First-principles data

crystal  system  functional  remark  result
the gas-phase ligand exchange NbH2Cl3 + BH3 → NbH3Cl2 + BH2Cl  -  collision-limit rate theory on ωB97M-V//ωB97X-D3(BJ)  not checked against measurements; no saddle was found, and the real rate may be far lower; the pair may be trapped as a complex  upper limit to log10 of the reaction efficiency k/k$_{coll}$ at 100 °C (high-pressure limit) -3.2; upper limit to log10 of the reaction efficiency k/k$_{coll}$ at 200 °C (high-pressure limit) -2.5; upper limit to log10 of the reaction efficiency k/k$_{coll}$ at 300 °C (high-pressure limit) -2.0; upper limit to log10 of the reaction efficiency k/k$_{coll}$ at 400 °C (high-pressure limit) -1.7
GaAs (gallium(III) arsenide)  Sb dopant on a Ga site (Sb$_{\mathrm{Ga}}$), net magnetization 0 μB (q = +2), 1 μB (q = +1)  r2SCAN + one-dimensional multiphonon theory with HSE06 coupling  from an extrapolated curve; other routes probably dominate; such values missed their lab check badly, and real capture can be far faster  direct multiphonon electron capture cross-section at 300 K, charge state +2 3.7e-15 cm²
homogeneous gas-phase protolytic reaction between MoCl$_{3}$F$_{2}$ and HF producing MoCl$_{2}$F$_{3}$ and HCl  -  ωB97X-D3(BJ)  -  distance between the Mo and Cl atoms of the reacting bond in the first reactant 2.21 Å; Mayer bond order of the reacting Mo-Cl bond in the first reactant 1.21; first reactant's Hirshfeld charge on molybdenum 0.84 e; H–F bond length (reacting bond, second reactant) 0.93 Å; Mayer bond index for the H-F bond that reacts in the second reactant 0.97
iridium cluster (n = 4) on a bare monoclinic-phase ZrO$_{2}$($\bar{1}$11) substrate  lowest-energy structure found, unreacted with the surface  rev-vdW-DF2  the same calculation in r2SCAN+rVV10 missed its lab check  formation energy per atom with respect to bulk metal 2.55 eV; binding energy per atom relative to free atoms (positive = bound) 5.16 eV